Computed values

MoWGe4 (space group F222) by LAK -> near-Fermi-level density of states (DOS, window half-width ≈ 0.2 eV) 0.365 states/eV per atom
HgGeSe (space group P3m1, No. 156) by r2SCAN+rVV10 -> near-Fermi-level density of states (DOS, window half-width ≈ 0.2 eV) 0.147 states/eV per atom
FePdPtAu5 (space group Pmm2, No. 25) by HISS (remark: not the ground state) -> magnetization M 0.47 μ_B/atom
Ti3CoPd2Ge3 (space group Amm2, No. 38), +1% (001) biaxial strain by r2SCAN meta-GGA -> calculated VBM–CBM gap 0.00 eV